Simulation summary

Formula	Symmetry	System	Method	Remark	Result	measured
ordered Hf0.5Ti0.5VGe	No. 107	substitutional Nb on the vanadium site, 1 in 10	DFT-HSE06	-	electronic density of states near the Fermi level (within about 0.4 eV) 0.412 states/eV per atom	-
SnHfSe3	P-1	-	rVV10	-	unit-cell parameter a 3.899 angstrom; length of lattice vector b 7.504 angstrom; unit-cell edge length c 9.512 angstrom	-
ordered Ta0.75Nb0.25C	No. 166	-	DFT-PBEsol	-	ΔEf -0.68 eV/atom	-
Ag2Cr2SbS6	No. 12	-	DFT-r2SCAN	-	vt (polycrystal) 1.830 km/s; Debye temperature from elastic constants 217.1 K	-
L12 Al3Ti	-	-	BLYP	-	theoretical band gap 0.00 eV	Al3Ti (phase not stated): band gap 0 eV (metallic, no gap)
CaHfCu4Al2	P-6m2	neutral Ca-on-Hf antisite, 32-atom cell, from the pure elements	r2SCAN+SOC	doubtful: it includes the strain energy of another functional's geometry	formation enthalpy 1.06 eV	-
AlNi4(001)	No. 87	5.3 Å film	DFT (LDA)	-	electronic density of states near the Fermi level (within about 0.2 eV) 1.614 states/eV per atom	-
FeB	No. 63	substitutional Mg on the Fe site, 1 in 12	DFT-HSE06	-	electronic density of states near the Fermi level (within about 0.4 eV) 0.213 states/eV per atom; spin polarization ratio near the Fermi energy -14.73 %; net μ_spin per cell 30.1 μ_B; largest local spin magnetic moment μ_spin 3.003 μ_B	-
Ni2CoV3(110)	No. 123	3.5 Å film	DFT-r2SCAN	-	γ_surf 2.84 J/m^2	-
ordered Cd0.25Hg0.5Zn0.25Te	No. 111	neutral Zn-on-Hg antisite defect, 32-atom cell, from the pure elements	PBEsol+D3(BJ)	doubtful: it includes the strain energy of another functional's geometry	formation enthalpy -0.06 eV	-
NaGaO2	I-42d	(110) surface, 7.3 Å film	DFT (LDA)	-	electron affinity χ 3.61 eV	-
Ga2Sc6O	No. 225	-	optB86b-vdW	-	electronic density of states near the Fermi level (within about 0.4 eV) 1.004 states/eV per atom	-
AuBi	Fm-3m	(110) surface, 18.6 Å film	r2SCAN+SOC	-	γ_surf 0.54 J/m^2	-
ordered Cd0.25Zn0.75Se0.5Te0.5	No. 25	substitutional As on the Se site (next to 4 Zn), 1 in 8	DFT-r2SCAN	-	substitutional energy 1.95 eV	-
Sc8C4N	No. 166	-	r2SCAN+rVV10	-	ΔEf -0.86 eV/atom	-
Ga9In13Al2Se24	No. 157	middle pair	PET-OMAD-S+D3(BJ) (machine-learned potential)	-	pair interaction energy E_int (negative values indicate attraction) 0.132 eV	-